Simulation summary

crystal  symmetry  case  functional  remark  result
cubic Co  Fm-3m  freestanding 2.2-nm-thick (111)-oriented thin film, 11-layer slab  RPBE on rescaled PBEsol geometries  this method missed its lab check on elements' work functions  work function Φ 4.81 eV
alpha-Al2O3  R-3c  point defect Fe_Al, charge +1, spin 1, about C1 symmetry, nucleus: O with 1 Fe at 1.87 Å and 3 Al at 1.88 to 2.03 Å, 1.87 Å from the atom with the most spin, the lower in isotropic coupling's size of 2 such  r2SCAN on HSE06 geometries  -  C_Q(¹⁷O) -4.72 MHz; site spin magnetisation (Voronoi-cell integration) 0.032 electrons
a polycrystalline θ-CuAl2 interconnect line with a 0.5 nm nonconducting liner  -  trench twice as deep as wide, 295 K, diffuse walls, grains as long as the conductor is wide  PBEsol + a Boltzmann-Landauer line model  not checked against measurements; some of the line model's inputs missed their lab checks; the grain boundaries' resistance may not be converged  R/L (w_trench = 8 nm) 2280 Ω/μm; R/L (w_trench = 10 nm) 1160 Ω/μm; R/L (w_trench = 15 nm) 360 Ω/μm; R/L (w_trench = 20 nm) 163 Ω/μm; R/L (w_trench = 50 nm) 15.9 Ω/μm
Rh self-diffusion along the coincidence interface of Rh(111) with N-terminated WC-type TaN(0001)  -  matched at 16:13 surface cells, rotated by 13.9°, TaN strained by 1.5% and 1.5%  RPBE  the same calculation in r2SCAN missed its lab check; an idealized interface  E_m(V_Rh) along [-101] 1.37 eV; E_m(V_Rh) along [1-21] 1.37 eV
a-In–Ga–Zn–O with cation ratio In:Ga:Zn = 1:3:6  -  Zn atom (bonded to 4 O at 1.90 to 2.04 Å) (the higher in coupling of 2 such), defect-free quenched configuration #1  r2SCAN with semicore states  such values missed their lab check; a learned potential made the glass  QCC C_Q for Zn-67 25.7 MHz
α-BaAl2Ge2  -  r²SCAN geometry, b < a < c setting  r2SCAN + SOC + Boltzmann transport with a constant mean free path  not checked against measurements; its Fermi surface is small, so slight doping could change this greatly  three-axis average of the transverse orbital MR at a field-mean free path product of 100 T nm 4.7 %; three-axis average of the transverse orbital MR at a field-mean free path product of 1000 T nm 240 %; longitudinal orbital magnetoresistance Δρ/ρ at Bℓ = 100 T nm, averaged over three axes 0.73 %; longitudinal orbital magnetoresistance Δρ/ρ at Bℓ = 1000 T nm, averaged over three axes 8.0 %
the aqueous equilibrium [CoF(H2O)5]⁺ ⇌ [CoF(OH)(H2O)4] + H⁺  -  -  PBE0-D3(BJ)/SMD//B3LYP-D4 with 12 explicit outer waters  the same calculation in ωB97M-V/SMD missed its lab check; the method's mean absolute error on like measurements is 2.2 log units  acidity constant pK_a at 25 °C 8.1
the gas-phase dissociative electron attachment e⁻ + RhF → Rh + F⁻  -  -  CCSD(T)//ωB97X-D3(BJ)  not checked against measurements; a ground state's spin is unsure; an atom's spin-orbit lowering may be too small  minimum energy thermochemically required for the reaction at 0 K 0.61 eV